Computed values

- LiMgBr3 (C2/m, monoclinic): r2SCAN+rVV10 size of the Mg NMR quadrupolar coupling C_Q 1.63 MHz, max. NQR freq. (Mg) 0.484 MHz
- SrCu4Sb2 (P42/mnm, tetragonal): r²SCAN density of states at the Fermi energy including spin-orbit interaction 0.27 per eV per atom
- HgSe (mercury(II) selenide) (Pnma, orthorhombic): r2SCAN+rVV10 ΔH_f -0.21 eV per atom; vs observed: HgSe (F-43m): formation enthalpy -10.4 kcal/mol (298 K)
- Ca2IrPt3Si4 (P-4m2, tetragonal): r²SCAN bulk modulus B_0 151 GPa
- ScZr4Ru (C2/m, monoclinic): r²SCAN number of 3d electrons per scandium atom in filled states 1.7, occupied Sc 3d band center relative to the Fermi level -1.35 eV, number of 4d electrons per zirconium atom in filled states 3.1, occupied Zr 4d band center relative to the Fermi level -1.64 eV, number of 4d electrons per ruthenium atom in filled states 7.4, occupied Ru 4d band center relative to the Fermi level -2.47 eV
- YbRu2O6 (P-31m, trigonal): r²SCAN average electron effective mass 5.10 m₀
- Sc6RhAg5 (Cmmm, orthorhombic): r²SCAN unscreened Drude plasma energy 4.47 eV, smallest eigenvalue of the unscreened plasma frequency tensor 3.96 eV, lowest volume plasmon energy E_p 11.34 eV, negative of the ratio of the real to the imaginary part of the permittivity at 633 nm 0.47, opaque-surface solar absorptance α_sol 41 %, visible light transmittance of a 10 nm film 54 %
- PdV2O6 (C2/m, monoclinic): r²SCAN hole effective mass at 23 degrees from the direction perpendicular to the ab plane 3.1 m₀, m_h* (∥ b) 3.1 m₀, effective hole mass 5° away from the [10−1] direction 24 m₀
- C26H38N2 (P-1, triclinic): r2SCAN+rVV10 ΔH_f -0.10 eV per atom
- Na2Rh2NpS6 (C2/m): r²SCAN occupied S 3p band centre relative to the VBM -3.02 eV
- NiIr4 (I4/m): r²SCAN single-crystal elastic constant C11 551 GPa, single-crystal elastic constant C12 228 GPa, single-crystal elastic constant C13 242 GPa, single-crystal elastic constant C33 516 GPa, single-crystal elastic constant C44 221 GPa, single-crystal elastic constant C66 212 GPa
- YSc2Ag (P4mm, tetragonal): r²SCAN interband part of Im ε(ω) at a photon energy of 0.5 eV 51, interband part of Im ε(ω) at a photon energy of 0.75 eV 34, interband part of Im ε(ω) at a photon energy of 1 eV 29, interband part of Im ε(ω) at a photon energy of 1.25 eV 24, interband part of Im ε(ω) at a photon energy of 1.5 eV 21, interband part of Im ε(ω) at a photon energy of 2 eV 13